Calculations on the addition reaction WO₂Cl₂ + H₂ → W(OH)₂Cl₂ in the gas phase with PBE0-D3(BJ)//ωB97X-D3(BJ) (remark: not checked against measurements; strong spin-orbit coupling is left out) yield a ΔH‡(298 K) relative to separated reactants on the singlet surface of 228.2 kJ mol⁻¹.
With B2GP-PLYP-D3(BJ)//ωB97X-D3(BJ), we obtain for the gas-phase dissociative ionization e⁻ + GeH3(iBu) → GeH2(iBu) + H⁺ + 2 e⁻ (remark: not checked against measurements) a 0 K thermochemical threshold energy of 17.09 eV.
With r2SCAN + a Boltzmann size-effect model, we obtain for tungsten aluminum boride MAB phase ((011) single crystal, transport along [100], fully diffuse surface scattering (p = 0)) (remark: not checked against measurements; its bulk resistivity comes from a calculation that missed its lab check) a ρ_film (5 nm, 295 K) of 23.6 uOhm cm, a ρ_film (10 nm, 295 K) of 18.1 uOhm cm and a ρ_film (20 nm, 295 K) of 15.0 uOhm cm.
Calculations on gaseous MoClBr (name: bromochloromolybdenum) with CCSD(T)//ωB97X-D3(BJ) (remark: not checked against measurements) yield a first vertical ionization energy of 8.65 eV, an AIE of 8.52 eV, an EA_vert of 1.86 eV, an AEA of 2.57 eV and an anion VDE of 2.82 eV.
With ωB97M-V/SMD//B3LYP-D4 with 12 explicit outer waters, we obtain for the aqueous half-reaction [SbF(OH)5]⁻ + 2 H⁺ + 2 e⁻ ⇌ [SbF(OH)3]⁻ + 2 H2O (remark: the method's mean absolute error on like measurements is 0.19 V) a standard electrode potential relative to the standard hydrogen electrode (SHE) of 0.46 V.
Calculations on a surface Ga atom (bonded to 3 O, and to Cl of the adsorbate; 1.1 Å below the adsorbate-free surface's top heavy atom) beside reacted SiH2Cl2 (split into ClH2Si (on O) and Cl (on Ga)) on InGaZnO₄ (amorphous, 6.9 surface OH per nm²) (coverage 0.86 × 10¹⁴ cm⁻²) with r2SCAN+rVV10 (remark: one small patch, and a learned potential made the glass; the surface is metastable, as it has a lower form; other products may be lower) yield a minimum bond distance r_min(Ga–O) of 1.83 Å, a longest Ga–O bond length of 1.91 Å and a gallium–chlorine bond distance to the adsorbate of 2.17 Å.
With ωB97M-V//ωB97X-D3(BJ), we obtain for the gas-phase dissociation Sb(iPr)Cl2⁺ → Sb(iPr)Cl⁺ + Cl (remark: not checked against measurements) a dissociation energy at 0 K of 2.43 eV.
With rev-vdW-DF2, we obtain for Rh(211): cyclo[C(CHC)CCHCHCH]* → cyclo[C(CHC)CCCHCH]* + H* a length of the breaking C-H bond in the transition state of 1.57 Å, an abs(ν_imag) at the TS, rigid slab of 794 cm-1, a net Bader charge of the adsorbate at the transition state of -0.80 e and a zero-point energy correction to the forward activation energy of -0.16 eV.